Calculated properties

RPBE run on hexagonal Ga3PAs2 (P6_3mc), (10-10) face, 3.4 Å thick finished: ionization energy = 5.06 eV
hybrid DFT (HSE06) run on trigonal GaScN2 (P3m1), (11-20) face, 5.0 Å thick finished: ionization energy = 5.01 eV
PBE+D3(BJ) run on hexagonal trisodium antimonide, (0001) face, 9.5 Å thick finished: ionization energy = 2.86 eV; vs observed: Na3Sb (P63/mmc): ionisation energy 3.1 eV (film, photoelectric threshold energy, photoemission threshold)
optB86b-vdW run on 3R-molybdenum(IV) selenide, atomically thin sheet, N = 3 layers (remark: doubtful) finished: ionization energy = 5.02 eV
rSCAN run on diamond cubic Si (Fd-3m), (111) surface, 15.7 Å film, hydrogen-capped finished: ionization energy = 4.92 eV
DFT (PBE) run on 4H-SiC (P63mc), (10-10) surface, 8.0 Å film, hydrogen-capped finished: ionization energy = 5.02 eV
DFT (PBE) run on BaHfTe3 (Pnma), (100) surface, 16.1 Å film finished: ionization energy = 5.11 eV
DFT (PBEsol) run on orthorhombic SnGeN2 (Ima2), (010) face, 11.5 Å thick finished: ionization energy = 4.51 eV
DFT (PBE) run on zinc-blende gallium mononitride (F-43m), (110) face, 8.0 Å thick finished: ionization energy = 5.69 eV; vs observed: GaN (P63mc): ionisation energy 7.5 eV (p-type; sum of electron affinity and band gap)
DFT-LDA run on trigonal Cd2SeTe (P3m1), (11-20) face, 9.1 Å thick finished: ionization energy = 5.69 eV
PBE+D3(BJ) run on monoclinic InBi2SbTe6 (Pm), atomically thin sheet, N = 2 layers (remark: doubtful) finished: ionization energy = 5.14 eV
PBE+D3 run on tetragonal ZnCd2SSe2 (I-4m2), (100) face, 10.5 Å thick finished: ionization energy = 5.65 eV
DFT (r2SCAN) run on Li4PH (I41/a), (001) surface, 6.0 Å film finished: ionization energy = 3.49 eV
DFT (PBE) run on rhombohedral SnSiGe2 (R3m), (11-20) face, slab thickness 4.2 Å, H-passivated finished: ionization energy = 5.01 eV
DFT-LDA run on BiScSSeTe, neutral Se-site vacancy (next to 2 Bi and 1 Sc) in a sheet, cell size N_atoms = 20 (remark: doubtful) finished: ionization energy = 5.26 eV
WC run on alpha-lithium metagallate, (11-20) face, 8.7 Å thick finished: ionization energy = 5.97 eV
PBE0@PBE run on orthorhombic SrI2 (strontium diiodide) (Pnma), (001) face, 17.0 Å thick finished: ionization energy = 7.03 eV
PBE+D3(BJ) run on monoclinic SnGeSe4 (C2/m), atomically thin sheet, 1-layer-thick film finished: ionization energy = 5.72 eV
DFT (PBEsol) run on tetragonal CrTaO4 (chromium(III) tantalate) (I4_1md), (110) face, 4.7 Å thick finished: ionization energy = 5.76 eV
hybrid DFT (HSE06) run on H4MgMnO4, atomically thin sheet (remark: not the ground state) finished: ionization energy = 3.18 eV
DFT-LDA run on rhombohedral Al2O3 (aluminum(III) oxide) (R-3), (11-20) face, 9.7 Å thick finished: ionization energy = 7.74 eV
RPBE run on orthorhombic ZrTiO4 (zirconium titanate) (Pmma), (100) face, 3.9 Å thick finished: ionization energy = 6.93 eV
PBE+D3(BJ) run on Ga8Se7S (Cm), sheet, 1 layer (remark: doubtful) finished: ionization energy = 5.87 eV
hybrid DFT (HSE06) run on orthorhombic strontium zirconium trioxide (Pnma), (100) face, 8.8 Å thick finished: ionization energy = 6.78 eV